- Mg₂Rh in Cmcm, (110) surface plane, 12.4 Å film: HSE06 calculated energy band gap 0.0 eV
- Zn₇Ga₃ in P1̄, neutral Zn-on-Ga antisite defect (10-fold site), 30-atom cell: r2SCAN DOS within ~0.4 eV of E_F 0.231 states/eV per atom
- CdHg₄SeTe₄ in Imm2: r2SCAN V/N 34 Å^3/atom
- Au₈Ga₂Sb in P1̄, neutral Au vacancy (8-fold site), 33-atom cell: PBEsol average outward movement of the atoms coordinating the defect site -0.319 Å, greatest distance moved by any host atom 2.436 Å
- TiRuPtAl in P4mm, (110) surface, 8.9 Å film: r²SCAN+D3(BJ) surface formation energy 2.1 J m⁻²
- Cd2Hg2ZnS5 in Cm, (010) surface, 6.1 Å film: SOGGA (remark: doubtful: it includes the strain energy of another functional's geometry) surface formation energy 0.4 J m⁻²
- Ni₃Sb in Pm3̄m, (111) surface plane, 8.5 Å film: PBEsol DOS within ~0.2 eV of E_F 0.720 states/eV per atom
- Ti₄In₃ in P6₃/m: PBEsol V/N 18 Å^3/atom
- YAu₂In, film with its surfaces parallel to the (112̄0) planes, about 9 Å thick (on the ordered crystal's own axes), with Cu for the outermost Au: r2SCAN E_vac − E_F 3.9 eV
- Rh4Co in I4/m, (110) surface, 8.3 Å film: r²SCAN+rVV10 E_vac − E_F 4.6 eV
- Mg₄Ga₂N in I4₁/amd, (110) surface plane, 6.0 Å film: HSE12 calculated energy band gap 0.0 eV
- CoNi₃Cu₂ in P3̄m1: PET-OMat-S (machine-learned potential) single-crystal elastic constant C44 63.92 GPa, isotropic Poisson ratio (VRH) 0.309, longitudinal acoustic velocity (polycrystalline average) 5.579 km/s, transverse sound velocity v_t of the polycrystalline aggregate 2.933 km/s, Debye temperature from elastic constants 437.6 K
- Ca6O5F in C2/m: AM05 (remark: doubtful: it includes the strain energy of another functional's geometry) formation energy -3.0 eV atom⁻¹
- ZrP₂O₆F₂ in P3̄m1: vdW-DF2 (remark: doubtful: it relaxed to a cell whose proportions differ from the given one's by over 8%; without LO-TO splitting) top zone-centre optical mode 1059 1/cm
- AsTe2 in P-3m1, (10-11) surface, 15.0 Å film: HSE06 E_vac − E_F 4.7 eV
- VRuAg2 in P4/nmm, neutral V-on-Ru antisite, 32-atom cell, from the pure elements: r2SCAN defect formation energy 0.8 eV